low-cristobalite SiO2(101) carrying 4.9 non-geminal silanols per nm², with 2.5 HCl per nm² added, one impact of a neutral 50 eV Ar atom, incident along the normal, aimed at a point 0.1 Å from the highest Si atom, on a line that passes 1.16 Å from H 0.5 Å above the top and 0.81 Å from O 0.1 Å below the top, slab at 0 K
functional: r2SCAN molecular dynamics
remark: one trajectory, not a mean
max. recoil energy (target Cl atoms): 1.94 eV
max. recoil energy (target H atoms): 2.36 eV